Q: What does PBE+D3(BJ) give for Nb on the W site (Nb(W)) (site 3 of 3) in TaW3S4Se4 (space group P3m1, #156) (substituted fraction x = 1/9)?
A: The lattice parameter a is 3.266 angstrom, the cell length c is 24.66 angstrom, the ⟨d⟩ from the doped site to its 6 NNs is 2.513 angstrom and the ΔV_atom/V_atom is 0.502 %.

Q: What does PBEsol give for a two-dimensional (2D) nanosheet of InGaSeTe?
A: The lattice parameter a is 4.005 angstrom, the average distance from each atom to its closest neighbor is 2.618 angstrom, the distance between the outermost atomic planes is 5.203 angstrom and the average distance from Ga to its 4 nearest neighbors is 2.562 angstrom.